Computed values

ThTcAl [#62]
functional: DFT-r2SCAN
reflectivity for light of wavelength 450 nm: 58 %
reflectivity for light of wavelength 550 nm: 55 %
reflectivity for light of wavelength 633 nm: 54 %
reflectivity for light of wavelength 650 nm: 54 %

Sr3Zn2Al7 [#166]
functional: DFT-r2SCAN
reflectivity for light of wavelength 450 nm: 62 %
reflectivity for light of wavelength 550 nm: 65 %
reflectivity for light of wavelength 633 nm: 64 %
reflectivity for light of wavelength 650 nm: 64 %

ScMgZrZn [#99]
functional: DFT-r2SCAN
reflectivity for light of wavelength 450 nm: 56 %
reflectivity for light of wavelength 550 nm: 56 %
reflectivity for light of wavelength 633 nm: 59 %
reflectivity for light of wavelength 650 nm: 58 %

Ca4RhPd2 [R-3m]
functional: DFT-r2SCAN
reflectivity for light of wavelength 450 nm: 53 %
reflectivity for light of wavelength 550 nm: 65 %
reflectivity for light of wavelength 633 nm: 64 %
reflectivity for light of wavelength 650 nm: 65 %

TiMo7 [#123]
functional: DFT-r2SCAN
reflectivity for light of wavelength 450 nm: 57 %
reflectivity for light of wavelength 550 nm: 59 %
reflectivity for light of wavelength 633 nm: 63 %
reflectivity for light of wavelength 650 nm: 63 %

ScTaC2 [R-3m]
functional: DFT-r2SCAN
reflectivity for light of wavelength 450 nm: 41 %
reflectivity for light of wavelength 550 nm: 44 %
reflectivity for light of wavelength 633 nm: 45 %
reflectivity for light of wavelength 650 nm: 46 %

Cu2NiGe [#139]
functional: DFT-r2SCAN
reflectivity for light of wavelength 450 nm: 55 %
reflectivity for light of wavelength 550 nm: 60 %
reflectivity for light of wavelength 633 nm: 66 %
reflectivity for light of wavelength 650 nm: 68 %

Au7Zn2Al [#156]
functional: DFT-r2SCAN
reflectivity for light of wavelength 450 nm: 64 %
reflectivity for light of wavelength 550 nm: 81 %
reflectivity for light of wavelength 633 nm: 89 %
reflectivity for light of wavelength 650 nm: 89 %

La3Ag2Sn [#65]
functional: DFT-r2SCAN
reflectivity for light of wavelength 450 nm: 46 %
reflectivity for light of wavelength 550 nm: 51 %
reflectivity for light of wavelength 633 nm: 53 %
reflectivity for light of wavelength 650 nm: 54 %

CaPdAu2 [#166]
functional: DFT-r2SCAN
reflectivity for light of wavelength 450 nm: 54 %
reflectivity for light of wavelength 550 nm: 56 %
reflectivity for light of wavelength 633 nm: 59 %
reflectivity for light of wavelength 650 nm: 60 %

La2RhTe [#166]
functional: r²SCAN+rVV10
reflectivity for light of wavelength 450 nm: 47 %
reflectivity for light of wavelength 550 nm: 41 %
reflectivity for light of wavelength 633 nm: 34 %
reflectivity for light of wavelength 650 nm: 32 %

Hf5Ni2Ir [#140]
functional: DFT-r2SCAN
reflectivity for light of wavelength 450 nm: 49 %
reflectivity for light of wavelength 550 nm: 53 %
reflectivity for light of wavelength 633 nm: 55 %
reflectivity for light of wavelength 650 nm: 55 %

Ti2RhAl [#216]
functional: DFT-r2SCAN
reflectivity for light of wavelength 450 nm: 52 %
reflectivity for light of wavelength 550 nm: 60 %
reflectivity for light of wavelength 633 nm: 60 %
reflectivity for light of wavelength 650 nm: 59 %

3R-Gd2Co7
functional: DFT-r2SCAN
reflectivity for light of wavelength 450 nm: 60 %
reflectivity for light of wavelength 550 nm: 58 %
reflectivity for light of wavelength 633 nm: 58 %
reflectivity for light of wavelength 650 nm: 59 %

Ba2Ag3InBi4 [P-4m2]
functional: r²SCAN+rVV10
reflectivity for light of wavelength 450 nm: 50 %
reflectivity for light of wavelength 550 nm: 49 %
reflectivity for light of wavelength 633 nm: 49 %
reflectivity for light of wavelength 650 nm: 49 %

LaPt [#63]
functional: DFT-r2SCAN
reflectivity for light of wavelength 450 nm: 46 %
reflectivity for light of wavelength 550 nm: 42 %
reflectivity for light of wavelength 633 nm: 40 %
reflectivity for light of wavelength 650 nm: 39 %

TaNi4Pd [#216]
functional: DFT-r2SCAN
reflectivity for light of wavelength 450 nm: 56 %
reflectivity for light of wavelength 550 nm: 58 %
reflectivity for light of wavelength 633 nm: 64 %
reflectivity for light of wavelength 650 nm: 65 %

Hf3Zr3NiBi2 [#189]
functional: DFT-r2SCAN
reflectivity for light of wavelength 450 nm: 43 %
reflectivity for light of wavelength 550 nm: 50 %
reflectivity for light of wavelength 633 nm: 51 %
reflectivity for light of wavelength 650 nm: 52 %

CeRuSn [#12]
functional: DFT-r2SCAN
reflectivity for light of wavelength 450 nm: 45 %
reflectivity for light of wavelength 550 nm: 49 %
reflectivity for light of wavelength 633 nm: 49 %
reflectivity for light of wavelength 650 nm: 48 %

LiMgPd2Al2 [P-3m1]
functional: DFT-r2SCAN
reflectivity for light of wavelength 450 nm: 36 %
reflectivity for light of wavelength 550 nm: 59 %
reflectivity for light of wavelength 633 nm: 74 %
reflectivity for light of wavelength 650 nm: 75 %

YScNi2B2C2 [#99]
functional: DFT-r2SCAN
reflectivity for light of wavelength 450 nm: 48 %
reflectivity for light of wavelength 550 nm: 48 %
reflectivity for light of wavelength 633 nm: 50 %
reflectivity for light of wavelength 650 nm: 49 %

Pd6AuBi2 [#12]
functional: DFT-r2SCAN
reflectivity for light of wavelength 450 nm: 53 %
reflectivity for light of wavelength 550 nm: 54 %
reflectivity for light of wavelength 633 nm: 58 %
reflectivity for light of wavelength 650 nm: 59 %

La2ScPd4Al3 [#115]
functional: DFT-r2SCAN
reflectivity for light of wavelength 450 nm: 43 %
reflectivity for light of wavelength 550 nm: 55 %
reflectivity for light of wavelength 633 nm: 58 %
reflectivity for light of wavelength 650 nm: 59 %

TiPd6Pt [#123]
functional: DFT-r2SCAN
reflectivity for light of wavelength 450 nm: 66 %
reflectivity for light of wavelength 550 nm: 68 %
reflectivity for light of wavelength 633 nm: 70 %
reflectivity for light of wavelength 650 nm: 70 %